Calculated properties

We ran r2SCAN+rVV10 on hydroxylated α-Al2O3(1-102), with 4.1 terminal OH and 4.1 bridging OH per nm², after adsorbing 4.9 HCl per nm² (1.22 nm² cell) (remark: from a provisional projection; the starting surface has a lower form) and found that its mean Cl-Al ICOHP (added Cl bonded to 1 Al) is -5.60 eV and its mean Cl-Al bond order ICOBI (added Cl bonded to 1 Al) is 0.60.
We ran r2SCAN+rVV10 on initially bare AlN(10-10), after adsorbing 8.6 Cl per nm² (0.93 nm² cell) (remark: a rebuilt layer, which a real surface needn't reach; from a provisional projection) and found that its mean Cl-Al ICOHP (added Cl bonded to 2 Al) is -4.50 eV and its mean Cl-Al bond order ICOBI (added Cl bonded to 2 Al) is 0.51.